First-principles data

Zr$_{3}$Ni on a-HfO$_{2}$
functional: r²SCAN
remark: a learned potential made the glass
Φ$_{m}$ of the separated electrode: 3.37 eV
work of separation W$_{sep}$ without relaxation: 3.44 J m⁻²

Sb$_{3}$Al on a-Al$_{2}$O$_{3}$
functional: r²SCAN
remark: a learned potential made the glass
Φ$_{m}$ of the separated electrode: 4.35 eV
work of separation W$_{sep}$ without relaxation: 0.977 J m⁻²

AlSb on a-ZrO$_{2}$
functional: r²SCAN
remark: a learned potential made the glass
Φ$_{m}$ of the separated electrode: 4.22 eV
work of separation W$_{sep}$ without relaxation: 1.53 J m⁻²

CaSc on a-Al$_{2}$O$_{3}$
functional: r²SCAN
remark: a learned potential made the glass
Φ$_{m}$ of the separated electrode: 2.83 eV
work of separation W$_{sep}$ without relaxation: 3.39 J m⁻²

Pt$_{3}$Tc on a-Al$_{2}$O$_{3}$
functional: r²SCAN
remark: a learned potential made the glass
Φ$_{m}$ of the separated electrode: 5.05 eV
work of separation W$_{sep}$ without relaxation: 1.64 J m⁻²

Hf3Ti on amorphous HfO2
functional: r²SCAN
remark: a learned potential made the glass
Φ$_{m}$ of the separated electrode: 3.53 eV
work of separation W$_{sep}$ without relaxation: 4.14 J m⁻²

Pb$_{3}$Sr on a-HfO$_{2}$
functional: r²SCAN
remark: a learned potential made the glass
Φ$_{m}$ of the separated electrode: 2.74 eV
work of separation W$_{sep}$ without relaxation: 1.35 J m⁻²

W$_{3}$Rh on a-Al$_{2}$O$_{3}$
functional: r²SCAN
remark: a learned potential made the glass
Φ$_{m}$ of the separated electrode: 4.43 eV
work of separation W$_{sep}$ without relaxation: 2.17 J m⁻²

Y$_{3}$Ti on a-ZrO$_{2}$
functional: r²SCAN
remark: a learned potential made the glass
Φ$_{m}$ of the separated electrode: 3.09 eV

IrTi on amorphous Al2O3
functional: r²SCAN
remark: a learned potential made the glass
Φ$_{m}$ of the separated electrode: 3.56 eV
work of separation W$_{sep}$ without relaxation: 2.65 J m⁻²

Ca on a-HfO$_{2}$
functional: r²SCAN
remark: a learned potential made the glass
Φ$_{m}$ of the separated electrode: 2.87 eV

LaTi on a-HfO$_{2}$
functional: r²SCAN
remark: a learned potential made the glass
Φ$_{m}$ of the separated electrode: 2.77 eV
work of separation W$_{sep}$ without relaxation: 3.18 J m⁻²

CdZr on a-HfO$_{2}$
functional: r²SCAN
remark: a learned potential made the glass
Φ$_{m}$ of the separated electrode: 3.49 eV
work of separation W$_{sep}$ without relaxation: 2.10 J m⁻²

Pt$_{3}$Hf on a-ZrO$_{2}$
functional: r²SCAN
remark: a learned potential made the glass
Φ$_{m}$ of the separated electrode: 4.46 eV
work of separation W$_{sep}$ without relaxation: 2.14 J m⁻²

Mo$_{3}$Ta on a-HfO$_{2}$
functional: r²SCAN
remark: a learned potential made the glass
Φ$_{m}$ of the separated electrode: 4.10 eV
work of separation W$_{sep}$ without relaxation: 2.92 J m⁻²

Ir$_{3}$Sc on a-Al$_{2}$O$_{3}$
functional: r²SCAN
remark: a learned potential made the glass
Φ$_{m}$ of the separated electrode: 3.15 eV
work of separation W$_{sep}$ without relaxation: 2.76 J m⁻²

NiPt on a-Al$_{2}$O$_{3}$
functional: r²SCAN
remark: a learned potential made the glass
Φ$_{m}$ of the separated electrode: 4.75 eV
work of separation W$_{sep}$ without relaxation: 1.58 J m⁻²

LuNb on a-Al$_{2}$O$_{3}$
functional: r²SCAN
remark: a learned potential made the glass
Φ$_{m}$ of the separated electrode: 2.97 eV
work of separation W$_{sep}$ without relaxation: 3.79 J m⁻²

Ti$_{3}$Cu on a-HfSiO$_{4}$
functional: r²SCAN
remark: a learned potential made the glass
Φ$_{m}$ of the separated electrode: 3.50 eV
work of separation W$_{sep}$ without relaxation: 2.63 J m⁻²

Pt$_{3}$Mo on a-HfO$_{2}$
functional: r²SCAN
remark: a learned potential made the glass
Φ$_{m}$ of the separated electrode: 4.89 eV
work of separation W$_{sep}$ without relaxation: 1.80 J m⁻²

BiTi on a-HfO$_{2}$
functional: r²SCAN
remark: a learned potential made the glass
Φ$_{m}$ of the separated electrode: 3.79 eV
work of separation W$_{sep}$ without relaxation: 1.13 J m⁻²

AuPd on a-HfO$_{2}$
functional: r²SCAN
remark: a learned potential made the glass
Φ$_{m}$ of the separated electrode: 5.03 eV
work of separation W$_{sep}$ without relaxation: 0.945 J m⁻²

Pt3Cr on amorphous HfO2
functional: r²SCAN
remark: a learned potential made the glass
Φ$_{m}$ of the separated electrode: 4.86 eV
work of separation W$_{sep}$ without relaxation: 2.03 J m⁻²

Zr$_{3}$W on a-Al$_{2}$O$_{3}$
functional: r²SCAN
remark: a learned potential made the glass
Φ$_{m}$ of the separated electrode: 3.34 eV
work of separation W$_{sep}$ without relaxation: 3.74 J m⁻²

Ga$_{3}$Cu on a-ZrO$_{2}$
functional: r²SCAN
remark: a learned potential made the glass
Φ$_{m}$ of the separated electrode: 4.25 eV
work of separation W$_{sep}$ without relaxation: 0.683 J m⁻²

Nb$_{3}$Ni on a-HfO$_{2}$
functional: r²SCAN
remark: a learned potential made the glass
Φ$_{m}$ of the separated electrode: 3.93 eV
work of separation W$_{sep}$ without relaxation: 2.90 J m⁻²

Tc3Ti on amorphous ZrO2
functional: r²SCAN
remark: a learned potential made the glass
Φ$_{m}$ of the separated electrode: 3.94 eV
work of separation W$_{sep}$ without relaxation: 3.35 J m⁻²

Ta$_{3}$Ru on a-HfSiO$_{4}$
functional: r²SCAN
remark: a learned potential made the glass
Φ$_{m}$ of the separated electrode: 3.96 eV
work of separation W$_{sep}$ without relaxation: 2.16 J m⁻²

Sr3Ta on amorphous HfO2
functional: r²SCAN
remark: a learned potential made the glass
Φ$_{m}$ of the separated electrode: 2.64 eV

Bi3Hf on amorphous Al2O3
functional: r²SCAN
remark: a learned potential made the glass
Φ$_{m}$ of the separated electrode: 4.05 eV
work of separation W$_{sep}$ without relaxation: 0.522 J m⁻²

Ti$_{3}$Ta on a-ZrO$_{2}$
functional: r²SCAN
remark: a learned potential made the glass
Φ$_{m}$ of the separated electrode: 3.69 eV
work of separation W$_{sep}$ without relaxation: 4.51 J m⁻²

PbPd on amorphous ZrO2
functional: r²SCAN
remark: a learned potential made the glass
Φ$_{m}$ of the separated electrode: 3.94 eV
work of separation W$_{sep}$ without relaxation: 0.204 J m⁻²